Computed values

the reaction CH* → C* + H* on Al-terminated γ-TiAl(110) precovered with 15.3 Al per nm², 1.37 nm² cell
functional: RPBE//rev-vdW-DF2
E_a from the adsorbed reactant: 1.56 eV
reverse barrier referenced to the products adsorbed separately: 1.66 eV
E_TS(covered) − E_TS(clean), both relative to the gas phase: 0.70 eV